Calculated properties

compound & space group & case & method & remark & εs & experiment \\
\hline
Ag1 F2 K1 & No. 194 & - & r2SCAN meta-GGA & - & 7.6 & - \\
ordered MgS0.25Te0.75 & No. 38 & - & GGA-PBEsol & - & 8.0 & - \\
scheelite scandium vanadate & - & -1% biaxial strain in the (110) plane & r2SCAN meta-GGA & - & 21.9 & - \\
Ba1 Mg1 O1 S1 & No. 186 & on the lattice of BaCdOS & r2SCAN meta-GGA & - & 10.2 & - \\
ordered Cs0.5Rb0.5LaO2 & No. 187 & +3% biaxial strain in the (0001) plane & r2SCAN meta-GGA & - & 24.8 & - \\
N5 Sc3 Y2 & No. 160 & - & r2SCAN meta-GGA & - & 12.7 & - \\
RbSr2O6I & R-3 & - & GGA-PBEsol & - & 9.4 & - \\
Mg1 O8 P2 Pb1 & No. 12 & - & GGA-PBEsol & doubtful & 10.0 & - \\
Ag2UO4 & I4/mmm & - & r2SCAN meta-GGA & - & 29.8 & - \\
Bi1 La3 O12 Sc4 & No. 1 & +2% biaxial strain in the (001) plane, other dimensions held & GGA-PBEsol & - & 38.4 & - \\
ordered AgBS1.5Se0.5 & No. 5 & - & GGA-PBEsol & - & 10.6 & - \\
KN3 (potassium azide) & No. 166 & - & GGA-PBEsol & - & 4.5 & KN3 (I4/mcm): static permittivity 6.9 \\